Calculated properties

[DFT (LDA)] perovskite BaZrO3 with 1 substitutional Mg_Zr and 1 V_O in 8 formula units, lowest arrangement found, stress-free, space group Cm, pseudocubic axes a ≤ b ≤ c (remark: not checked against measurements; functionals disagree on whether it's polar; includes local shifts around the defects): average polar shift of Zr in the a direction = 0.005 Å, average polar displacement of Zr along b = 0.005 Å, c component of the average Zr polar displacement = 0.046 Å